Simulation summary

When Ca3PbGa4O10 (P1) is calculated with DFT-PBEsol, the ρ_calc is 5.694 g cm⁻³, the ⟨dNN⟩ is 1.986 Å, the length of lattice vector a is 5.425 Å, the lattice parameter b is 5.623 Å, the lattice parameter c is 8.262 Å and the mean separation ⟨d⟩ between calcium and its 7 closest neighbors is 2.440 Å.
We ran DFT-r2SCAN on CaCu2GaGe (I4mm) and found that its ρ_calc is 5.909 g cm⁻³, its ⟨dNN⟩ is 2.578 Å, its length of lattice vector a is 4.169 Å, its lattice parameter c is 10.01 Å and its average nearest-neighbor distance at the 4-coordinate Cu site is 2.428 Å.
We ran DFT-r2SCAN on Nb3RuCN3 (Pm) and found that its ρ_calc is 8.364 g cm⁻³, its ⟨dNN⟩ is 2.130 Å, its length of lattice vector a is 5.090 Å, its lattice parameter b is 2.956 Å, its lattice parameter c is 5.728 Å and its conventional-cell β is 92.26 deg.
We ran DFT-HSE06 on NaLiCa2SbP (Pm) and found that its ρ_calc is 2.614 g cm⁻³, its ⟨dNN⟩ is 2.887 Å, its length of lattice vector a is 6.970 Å, its lattice parameter b is 4.905 Å, its lattice parameter c is 9.765 Å and its conventional-cell β is 90.23 deg.
We ran DFT-PBEsol on Li2TeS3 (Cc) and found that its ρ_calc is 3.459 g cm⁻³, its ⟨dNN⟩ is 2.469 Å, its length of lattice vector a is 6.452 Å, its lattice parameter b is 11.27 Å, its lattice parameter c is 6.679 Å and its conventional-cell β is 110.0 deg.
When CuAu-ordered AlGaN2 (P-4m2) is calculated with DFT-r2SCAN, the ρ_calc is 4.746 g cm⁻³, the ⟨dNN⟩ is 1.906 Å, the mean separation ⟨d⟩ between gallium and its 4 closest neighbors is 1.951 Å and the mean separation ⟨d⟩ between aluminum and its 4 closest neighbors is 1.891 Å.
We ran DFT-r2SCAN on Cd3Zn4O7 (R3m) and found that its ρ_calc is 6.216 g cm⁻³, its ⟨dNN⟩ is 2.016 Å, its length of lattice vector a is 3.337 Å, its lattice parameter c is 59.05 Å and its average nearest-neighbor distance at the 4-coordinate O site is 2.071 Å.
We ran DFT-r2SCAN on Mg3Hg2SSe4 (R3m) and found that its ρ_calc is 5.088 g cm⁻³, its ⟨dNN⟩ is 2.568 Å, its length of lattice vector a is 4.235 Å, its lattice parameter c is 51.82 Å and its average nearest-neighbor distance at the 4-coordinate Mg site is 2.558 Å.
When Li2ZnSnSe2Te2 (C2) is calculated with DFT-r2SCAN, the ρ_calc is 4.591 g cm⁻³, the ⟨dNN⟩ is 2.551 Å, the length of lattice vector a is 13.83 Å, the lattice parameter b is 5.962 Å, the lattice parameter c is 5.917 Å and the conventional-cell β is 115.0 deg.
We ran DFT-HSE06 on SnS2 (Pnnm) and found that its ρ_calc is 3.808 g cm⁻³, its ⟨dNN⟩ is 2.344 Å, its length of lattice vector a is 5.312 Å, its lattice parameter b is 6.982 Å, its lattice parameter c is 4.299 Å and its average nearest-neighbor distance at the 6-coordinate Sn site is 2.930 Å. Measurements on SnS2 (α) find a density of 4.5 g/cm³.
We ran DFT-r2SCAN on WPd3In2 (P4/mmm) and found that its ρ_calc is 12.25 g cm⁻³, its ⟨dNN⟩ is 2.807 Å, its length of lattice vector a is 2.933 Å, its lattice parameter c is 11.54 Å and its average nearest-neighbor distance at the 12-coordinate Pd site is 2.864 Å.
We ran DFT-r2SCAN on Zr4AgAl3 (I4/mmm) and found that its ρ_calc is 5.948 g cm⁻³, its ⟨dNN⟩ is 2.984 Å, its length of lattice vector a is 4.294 Å, its lattice parameter c is 16.77 Å and its average nearest-neighbor distance at the 8-coordinate Zr site is 3.001 Å.
We ran rVV10 on Hf2SnSTe3Se2 (P1) and found that its ρ_calc is 6.395 g cm⁻³, its ⟨dNN⟩ is 2.676 Å, its length of lattice vector a is 6.631 Å, its lattice parameter b is 6.719 Å, its lattice parameter c is 6.966 Å and its mean separation ⟨d⟩ between selenium and its 3 closest neighbors is 2.802 Å.
We ran DFT-r2SCAN on ZrV5W2 (I4/mmm) and found that its ρ_calc is 9.950 g cm⁻³, its ⟨dNN⟩ is 2.684 Å, its length of lattice vector a is 6.216 Å, its lattice parameter c is 6.165 Å and its average nearest-neighbor distance at the 8-coordinate Zr site is 2.684 Å.
When KNaI2Cl4 (P-1) is calculated with DFT-r2SCAN, the ρ_calc is 2.798 g cm⁻³, the ⟨dNN⟩ is 2.672 Å, the length of lattice vector a is 4.438 Å, the lattice parameter b is 7.753 Å, the lattice parameter c is 8.515 Å and the mean separation ⟨d⟩ between potassium and its 6 closest neighbors is 3.169 Å.
We ran DFT-r2SCAN on NaTlSe2 (R-3m) and found that its ρ_calc is 6.303 g cm⁻³, its ⟨dNN⟩ is 2.900 Å, its length of lattice vector a is 4.094 Å, its lattice parameter c is 20.98 Å and its average nearest-neighbor distance at the 6-coordinate Se site is 2.942 Å.